First-principles data

We ran HSE06 on Hf2 Pt1 V3 (R-3m) (uniaxial strain ∥ [0001]: +1.5%) and found that its volume is 16 Å³ per atom. When Ca6 Se8 Zr1 (Fm-3m) (P = 1 GPa) is calculated with PET-OMat-S+D3(BJ) (machine-learned potential), the volume is 26 Å³ per atom. We ran PBEsol on Co1 Fe1 Ga1 V1 (F-43m) and found that its volume is 11 Å³ per atom. When Cl1 Co1 Cs2 F5 (I4mm) is calculated with r2SCAN (remark: doubtful: the run may have ended in a false, metastable or unconverged electronic or spin state), the volume is 21 Å³ per atom.